DFT results

the ring opening of adsorbed cyclo[BBB] to adsorbed BBB on Ru(0001) was studied in r2SCAN+rVV10//rev-vdW-DF2 (remark: not checked against measurements), where its reaction energy with each species adsorbed separately equals -0.93 eV. Within r2SCAN+rVV10//rev-vdW-DF2, breakdown of SiClCH3 already adsorbed on molybdenum (110) into CH3* and SiCl* (remark: not checked against measurements) is found to have a reaction energy with each species adsorbed separately of -0.91 eV. The reaction [C5H13O2Si]* + Ru(chd)(CO)3 → [C5H13O2Si]Ru(chd)(CO)2* + CO (Ru(chd)(CO)3 = tricarbonyl(1,3-cyclohexadiene)ruthenium) at a full inhibitor layer of trimethoxy(propyl)silane (bound by Si(nPr)(OMe)3 + H* → SiC5H13O2* + CH4O; 2.8 per nm²), less one molecule per cell, on amorphous SiO2 film surface with an areal OH density of 4.1/nm² (lateral cell area: 1.45 nm²) was studied in optB88-vdW//r2SCAN+rVV10 (remark: not checked against measurements; one patch of a glass that a learned potential made; the slab has a lower form), where its E(adsorbed products) − E(separated reactants) equals 0.55 eV.